Simulation summary

PBEsol gives rhombohedral Sb (No. 166) (-2.25% biaxial strain in the (10-10) plane) (remark: doubtful) a longest distance from Sb to its first shell of neighbours of 3.255 Å.